First-principles data

PBEsol gives B1 zinc monoxide (+1% axial strain in the [110] direction) an elastic strain energy of 0.532 meV/atom and a uniaxial stress (tension positive) of 1.858 GPa.

PET-MAD-S 1.6 (machine-learned potential) gives a sheet of platinum(IV) selenide (biaxial in-plane strain ε = +1.5%) an elastic strain energy of 4.690 meV/atom and an average in-plane stress (tensile positive) of 1.233 N/m.

PET-OMAD-S+D3(BJ) (machine-learned potential) gives bismuth(III) iodide in #147 (under biaxial strain of +2.4% in the (0001) plane) an elastic strain energy of 3.643 meV/atom and an average in-plane stress (tensile positive) of 0.558 GPa.

PBE predicts that BaPbTiSnO6 in F-43m (-1.2% uniaxial strain along [001]) has an elastic strain energy of 1.334 meV/atom and a uniaxial stress (tension positive) of -2.610 GPa.

MEAM (force field) predicts that FeCo₉ in #187 (+1.5% axial strain in the [11̄00] direction) has an elastic strain energy of 1.759 meV/atom and a uniaxial stress (tension positive) of 3.365 GPa.

PET-OMAD-S (machine-learned potential) gives ordered Ga₀.₅Al₀.₅N in #156 (under biaxial strain of +3% in the (0001) plane) an elastic strain energy of 24.76 meV/atom and an average in-plane stress (tensile positive) of 11.46 GPa.

PBE gives hexagonal barium titanium oxide (+2% axial strain in the [11̄00] direction) an elastic strain energy of 3.459 meV/atom and a uniaxial stress (tension positive) of 4.014 GPa.

PBEsol predicts that a sheet of indium(II) sulfide (biaxial in-plane strain ε = +1.5%) has an elastic strain energy of 3.382 meV/atom and an average in-plane stress (tensile positive) of 1.149 N/m.

PET-MAD-S 1.6+D3(BJ) (machine-learned potential) predicts that a sheet of W2SSe3 (-0.8% uniaxial strain in its plane, at right angles to a shortest lattice vector) has an elastic strain energy of 0.718 meV/atom and a uniaxial stress as force per unit width (positive for tension) of -0.940 N/m.

PET-OMAD-S (machine-learned potential) predicts that a sheet of TiPtSe₂Te₂ (uniaxially strained by +4% along a shortest lattice vector) has an elastic strain energy of 8.456 meV/atom and a uniaxial stress as force per unit width (positive for tension) of 1.886 N/m.

PET-OMat-S (machine-learned potential) predicts that beta-pyrochlore RbOs₂O₆ (under biaxial strain of +1% in the (001) plane) has an elastic strain energy of 2.107 meV/atom and an average in-plane stress (tensile positive) of 2.201 GPa.

PBE gives Ruddlesden–Popper Li₂SrTa₂O₇ in #139 (under biaxial strain of +1.2% in the (001) plane) an elastic strain energy of 3.706 meV/atom and an average in-plane stress (tensile positive) of 4.023 GPa.

MACE-MPA-0 (machine-learned potential) predicts that Ge₂Si in #119 (under biaxial strain of +1% in the (001) plane) has an elastic strain energy of 1.631 meV/atom and an average in-plane stress (tensile positive) of 1.167 GPa.

MACE-MPA-0+D3(BJ) (machine-learned potential) predicts that SrTiO3 in P63/mmc (-1% uniaxial strain along [1-100]) has an elastic strain energy of 0.196 meV/atom and a uniaxial stress (tension positive) of -1.405 GPa.

CHGNet 0.3.0 (machine-learned potential) gives CoCuAl₃ in #107 ((001) plane strained biaxially by +2%, remaining dimensions unchanged) an elastic strain energy of 7.392 meV/atom and an average in-plane stress (tensile positive) of 4.260 GPa.

PBE+D3(BJ) gives BiSbSe₃ in #160 (-0.5% axial strain in the [112̄0] direction) an elastic strain energy of 0.141 meV/atom and a uniaxial stress (tension positive) of -0.320 GPa.

PBE+D4 gives a sheet of antimony(III) sulfide (uniaxially strained by +1.6% along a shortest lattice vector) an elastic strain energy of 1.556 meV/atom and a uniaxial stress as force per unit width (positive for tension) of 1.173 N/m.

PBEsol predicts that Sr₃AlNbO₇ in #107 ((001) plane strained biaxially by +1%, remaining dimensions unchanged) has an elastic strain energy of 2.683 meV/atom and an average in-plane stress (tensile positive) of 3.471 GPa.

MACE-MPA-0 (machine-learned potential) predicts that Ni2Pt2GeSi3 in Pm (+0.8% uniaxial strain along [010]) has an elastic strain energy of 0.246 meV/atom and a uniaxial stress (tension positive) of 0.698 GPa.

PBEsol gives wurtzite gallium mononitride in #186 (+1% axial strain in the [0001] direction) an elastic strain energy of 1.186 meV/atom and a uniaxial stress (tension positive) of 3.466 GPa.

PBEsol predicts that hexagonal diamond elemental silicon in #194 (under biaxial strain of -0.75% in the (0001) plane) has an elastic strain energy of 1.657 meV/atom and an average in-plane stress (tensile positive) of -1.731 GPa.

r²SCAN gives ordered PbS₀.₅Se₀.₅ in #166 (under biaxial strain of +1% in the (0001) plane) an elastic strain energy of 1.288 meV/atom and an average in-plane stress (tensile positive) of 0.775 GPa.

PBEsol gives ordered Hf₀.₅Ti₀.₅O₂ in #5 ((001) plane strained biaxially by +2%, remaining dimensions unchanged) (remark: doubtful) an elastic strain energy of 10.77 meV/atom.

PET-OMat-S (machine-learned potential) predicts that WC-type niobium(III) nitride ((101̄0) plane strained biaxially by -2.4%, remaining dimensions unchanged) has an elastic strain energy of 34.44 meV/atom and an average in-plane stress (tensile positive) of -21.98 GPa.